Computed values

Formula & Case & Functional & Remark & Core-level W 4f7/2 binding energy (from the Fermi level, calibrated to one measured line) [eV] & Core-level W 4f7/2 binding-energy shift (relative to the substrate's own line) [eV] \\
\hline
uncovered (110) face of tungsten & surface W atom (bonded to 10 W, and to C of the adsorbate; level with the adsorbate-free surface's top heavy atom; one of 2 alike) beside the adsorbed product of the step Ru(dmbd)(CO)3 → Ru(dmbd)(CO)2* + CO* (dmbd = 2,3-dimethylbutadiene), adsorbed at an areal density of 0.88/nm² & PBEsol ΔSCF on r²SCAN+rVV10 geometries & its lab check passed, but had no case like this; the product may have lower forms & 30.99 & -0.40 \\